{"formula": "LaCe2In2", "sg": "Imm2", "case": "+1.6% uniaxial strain along [100], other dimensions held", "xc": "r2SCAN", "density of states within about 0.2 eV of the Fermi level [states/eV per atom]": 1.111, "spin polarisation near the Fermi level [%]": 50.13, "largest spin moment on one atom [μB]": 0.951}
{"formula": "Nb6WSi", "sg": "Pm-3", "case": "on the lattice of V6WSi", "xc": "HSEsol", "density of states within about 0.2 eV of the Fermi level [states/eV per atom]": 0.413}
{"formula": "Co2NiCu3Sn2", "sg": "Pm, No. 6", "case": "+1% uniaxial strain along [001]", "xc": "LDA", "density of states within about 0.2 eV of the Fermi level [states/eV per atom]": 0.812, "spin polarisation near the Fermi level [%]": -36.00, "largest spin moment on one atom [μB]": 0.875}
{"formula": "Co3Pt2Ni", "sg": "P3m1, No. 156", "xc": "optB86b-vdW", "density of states within about 0.2 eV of the Fermi level [states/eV per atom]": 1.070, "spin polarisation near the Fermi level [%]": -66.32, "largest spin moment on one atom [μB]": 1.876}
{"formula": "Sc4Zr2Al2SiC", "sg": "I4/mmm", "case": "-3.6% uniaxial strain along [100], other dimensions held", "xc": "MGGAC", "density of states within about 0.2 eV of the Fermi level [states/eV per atom]": 0.425}
{"formula": "Pd2NiSi2", "sg": "P3m1, No. 156", "xc": "r2SCAN", "density of states within about 0.2 eV of the Fermi level [states/eV per atom]": 0.610}
{"formula": "discandium carbide (Sc2C)", "sg": "P-3m1, No. 164", "xc": "PBEsol", "density of states within about 0.2 eV of the Fermi level [states/eV per atom]": 0.906, "mean Fermi velocity [10⁵ m/s]": 2.114}
{"formula": "Mg2Sc6O", "sg": "Fm-3m, No. 225", "case": "at 1.5 GPa", "xc": "HSE06", "density of states within about 0.2 eV of the Fermi level [states/eV per atom]": 0.694}
{"formula": "YTi2N3", "sg": "I4/mmm, No. 139", "xc": "OFR2", "density of states within about 0.2 eV of the Fermi level [states/eV per atom]": 0.407}
{"formula": "LaAgZn2", "sg": "Fm-3m, No. 225", "xc": "PBEsol+SOC", "density of states within about 0.2 eV of the Fermi level [states/eV per atom]": 0.389, "mean Fermi velocity [10⁵ m/s]": 4.659, "shear modulus (Hill average) [GPa]": 18.05, "Young's modulus (Hill average) [GPa]": 50.08, "elastic constant C11 [GPa]": 100.9, "elastic constant C12 [GPa]": 61.06}
{"formula": "MoWSe6", "sg": "P4mm", "xc": "r2SCAN", "remark": "doubtful", "density of states within about 0.2 eV of the Fermi level [states/eV per atom]": 0.277}
{"formula": "Sr2TiBiO6", "sg": "R-3, No. 148", "xc": "OFR2", "density of states within about 0.2 eV of the Fermi level [states/eV per atom]": 0.235}
{"formula": "W3Au", "sg": "Pm-3n, No. 223", "xc": "HSE06", "density of states within about 0.2 eV of the Fermi level [states/eV per atom]": 0.490}
{"formula": "Zr2AgAuIn4", "sg": "Amm2, No. 38", "xc": "HSE06", "density of states within about 0.2 eV of the Fermi level [states/eV per atom]": 0.359}
{"formula": "YAuPd4", "sg": "F-43m, No. 216", "xc": "PBEsol", "remark": "doubtful", "density of states within about 0.2 eV of the Fermi level [states/eV per atom]": 0.608}
{"formula": "CaCo2Pb2", "sg": "I4/mmm", "xc": "LDA", "density of states within about 0.2 eV of the Fermi level [states/eV per atom]": 0.641}